[DFT (r2SCAN)] Zr3Rh2Pd in P4/mmm: reflectance (450 nm) = 30 %, reflectance (550 nm) = 44 %, reflectance (633 nm) = 60 %, reflectance (650 nm) = 61 %
[r2SCAN+rVV10] Ag2AlSnSe4 in I-4: field gradient Vzz (Al) = 0.26 ×10²¹ V/m², field gradient's asymmetry (Al) = 0.00, quadrupole coupling size (Al) = 0.928 MHz, highest NQR line (Al) = 0.278 MHz, field gradient Vzz (Sn) = -1.98 ×10²¹ V/m², field gradient's asymmetry (Sn) = 0.00
[DFT (r2SCAN)] ScB2C2 in Pbam: plasma frequency = 4.40 eV, rms Fermi velocity = 6.14 ×10⁵ m/s, resistivity times mean free path = 16.5 ×10⁻¹⁶ Ω m², lowest plasma frequency = 3.64 eV, highest plasma frequency = 5.56 eV, resistivity times mean free path along best axis = 10.5 ×10⁻¹⁶ Ω m²
[DFT (r2SCAN)] Ti6PdAl in C2/m: elastic constant (C46) = -11.9 GPa
[r2SCAN+U] Co2As2O7 in P1: mean Bader basin volume (Co) = 10.0 Å³, mean Bader basin volume (As) = 7.2 Å³, mean Bader basin volume (O) = 13.7 Å³
[DFT (r2SCAN)] Ca3Al2P4 in C2/c: distance to the next valence band = 0.37 eV
[DFT (r2SCAN)] Ba4CePu3O12 in Im-3m: net magnetic moment = 0.00 μB per atom
[r2SCAN+rVV10] CsDyZnS3 in Cmcm: electron mass (along a) = 0.29 m_e, electron mass (along c) = 1.4 m_e, electron mass (along b) = 1.8 m_e
[DFT (r2SCAN)] LaRhIn5 in P4/mmm: mean Bader charge (La) = 1.24 e, mean Bader charge (Rh) = -0.99 e, mean Bader charge (In) = -0.05 e
[DFT (r2SCAN)] FeZn2Al in I-4m2: net magnetic moment = 0.00 μB per atom
[r2SCAN+rVV10] C16H16BrNO3 in P-1: quadrupole coupling size (Br) = 535 MHz, highest NQR line (Br) = 268 MHz
[DFT (r2SCAN)] Ba2NiCuP2 in P-6m2 (remark: metallic, and in good metals electrons carry most of the heat): bulk over shear modulus = 1.81, longitudinal sound speed = 4.62 km/s, transverse sound speed = 2.61 km/s, mean sound speed = 2.90 km/s, Debye temperature = 305 K, minimum lattice thermal conductivity = 0.68 W/(m K)
[DFT (r2SCAN)] CaTa2N4 in Cmcm: density = 9.14 g/cm³
[r2SCAN+rVV10] Th(C2O4)2·2H2O in C2/c: mean Bader basin volume (Th) = 16.5 Å³, mean Bader basin volume (H) = 1.8 Å³, mean Bader basin volume (C) = 5.1 Å³, mean Bader basin volume (O) = 15.7 Å³
[DFT (r2SCAN)] K4CePa3O12 in Im-3m: absorption of a small sphere in water (400 to 700 nm) = 1.4 μm²/μm³, absorption of a small sphere in water (700 to 1350 nm) = 2.6 μm²/μm³
[DFT (r2SCAN)] Ta2PdGa3 in P6_3/mmc: nearest neighbours (Ga–Ga) = 2.48 Å, nearest neighbours (Pd–Ga) = 2.52 Å, nearest neighbours (Ta–Ta) = 2.87 Å